Simulation summary

At the DFT (PBEsol) level, In2AlGaO6 (space group Cm) (remark: doubtful: it includes the strain energy of another functional's geometry) shows an E_mix (ref. InAlO₃ and InGaO₃, both C2/m) of 3.688 meV atom⁻¹.

At the DFT (PBEsol) level, Ti₃WO₈ (space group C222) (remark: doubtful) shows a density of states within about 0.4 eV of the Fermi energy of 0.507 states/eV per atom and a spin polarisation near the Fermi level of 35.46 %.

According to rev-vdW-DF2, a neutral W vacancy (site 2 of 3) in W3MoTe8 (space group Pmm2) (24-atom cell, from the pure elements) has an E_form of 2.4 eV.

According to DFT (r2SCAN), the (11-20) surface of 2H-SiC (space group P63mc) (4.6 Å film, hydrogen-capped) has a z_max − z_min of the non-H nuclei in the slab of 3.037 angstrom and a minimum pair distance r_min (H atoms omitted) of 1.865 angstrom.

According to revPBE+D3, the (10-11) facet of hexagonal Lu₂O₃ (d_slab = 10.9 Å) has an E_vac − E_CBM of 1.2 eV. As measured, Lu2O3 (Ia-3) has an electron affinity of 2 eV.

At the HSE06@PBE level, the (010) surface of Sn2Ge2SeTe3 (space group Cm) (8.6 Å film) shows an E_vac − E_VBM of 4.8 eV.

According to DFT (PBE), α-WO₃ (space group P4/ncc) has a calculated minimum direct band gap of 0.784 eV. Measurements on WO3 (P21/c) find a smallest direct gap of 3.5 eV (direct optical gap, photoelectrochemical).

According to DFT (PBEsol), the (11-20) surface of wurtzite CdTe (space group P63mc) (9.2 Å film) has a surface energy of 0.2 J/m².

According to WC, Y_{Ba} in ordered Ba₀.₅Sr₀.₅F₂ (space group R-3m) (on 1 of 4 sublattice sites) (remark: doubtful) has a total spin moment ms of the cell of 0.108 μ_B and a max. atomic spin moment ms of 0.002 μ_B.

According to PBE+D3(BJ), the (1 0 0) facet of AlGa₂P₃ (space group I-4m2) (d_slab = 3.9 Å) has an E_vac − E_CBM of 3.7 eV.

According to RPBE, the (1 0 0) facet of SnZnO₃ (space group C2/m) (d_slab = 18.9 Å) has an E_vac − E_VBM of 5.9 eV.

According to DFT (PBEsol), Ir₂MoRuSi₈ (space group P2/m) has a ρ_calc of 7.527 g/cm³, an average nearest-neighbor distance of 2.463 angstrom, a lattice parameter a of 7.401 angstrom, a unit-cell parameter b of 3.361 angstrom, a cell length c of 7.678 angstrom and an angle between the a and c axes of the conventional cell of 111.4 °.

At the HSE06+D3(BJ) level, the (0 0 1) facet of rock-salt AlN (d_slab = 16.2 Å) shows an E_vac − E_CBM of 1.0 eV. Experimentally, AlN (phase not stated) has an electron affinity of 1.9 eV (clean surface, approximate).

According to HSE06@PBE, ZnS (space group Cm) has a calculated widest gap in the density of states around EF of 3.438 eV and a calculated HOMO-LUMO energy gap ΔEHL of 3.438 eV. Measurements on ZnS (cubic, F-43m) find a band gap of 3.68 eV (298 K).

According to optB86b-vdW, a neutral Hf vacancy in HfC (space group I4/mmm) (under +1% of biaxial strain in the (001) plane, 32-atom cell) has a density of states within about 0.4 eV of the Fermi energy of 0.250 states/eV per atom.

At the DFT-LDA level, the (0 1 0) facet of AlCrB₃ (space group Cm) (d_slab = 7.3 Å) (remark: doubtful) shows an electron work function of 4.5 eV.